{"formula": "CuAl₂", "sg": "I4/mcm, #140", "case": "randomly distributed C interstitials, N_defects/N_sites = 2.9/100, static ions, directional average", "xc": "r²SCAN + Kubo-Greenwood on PBEsol geometries", "remark": "not checked against measurements", "residual resistivity ρ_0 [μΩ·cm]": 27.5, "residual resistivity per unit defect concentration [μΩ cm per % of sites]": 9.6}